R-Nb2O5, ε_biax = +2% in the (010) plane, all other strains zero | HSE06 | mean nearest-neighbor separation: 1.845 Å | minimum distance from O to its nearest neighbors: 1.753 Å | maximum first-shell bond length around oxygen: 2.234 Å
Mo3Pd [Pm-3n, no. 223], cell parameters taken from Nb3Pd | r2SCAN | mean nearest-neighbor separation: 2.664 Å | ⟨d⟩ from the Mo site to its 14 NNs: 3.007 Å